DFT results

Crystal & Symmetry & System & Functional & Result \\
\hline
TaMo2ReSe8 & Pmm2 & - & MS-B86bl & DOS within ~0.4 eV of E$_{F}$ 0.406 states/eV per atom \\
KSnFBr$_{2}$ & P2$_{1}$/m & atomically thin sheet, 2 layers & vdW-DF2 & electron affinity 3.27 eV \\